First-principles data

AlNbO4 in C2/c / LDA / hole mass (harmonic mean over directions): 1.062 m_e / shear modulus (Hill average): 110.2 GPa / Young's modulus (Hill average): 289.1 GPa / Poisson's ratio (Hill average): 0.311 / longitudinal speed of sound in a polycrystal: 8.515 km/s
zincblende gallium(III) phosphide, 0.5 GPa / vdW-DF2 / hole mass (harmonic mean over directions): 0.211 m_e; vs lab value: GaP (sphalerite, F-43m) at ambient pressure: hole mass 0.67 m_e
B₂AsSb in R3m / WC / hole mass (harmonic mean over directions): 0.223 m_e
ScAlP₂ in P3m1 / r²SCAN / hole mass (harmonic mean over directions): 2.118 m_e